{"formula": "aminated m-HfO₂(001) with 3.8 bridging NH₂/nm² and 3.8 bridging OH/nm²", "case": "surface Hf atom (bonded to 5 O and N, and to F of the adsorbate; 1.2 Å below the adsorbate-free surface's top heavy atom) beside reacted HF (split into F (on Hf) and H (on N)), coverage 0.95 per nm²", "xc": "HSE06 ΔSCF on r2SCAN+rVV10 geometries", "remark": "its lab check passed, but had no case like this; the surface is metastable, as it has a lower form; its calibration, in a metal, may not carry over; other products may be lower; less sure for a transition metal in a compound", "binding energy E_b of the hafnium 4f7/2 level with respect to the vacuum level of the surface without adsorbates (calibrated to one measured line) [eV]": 20.85}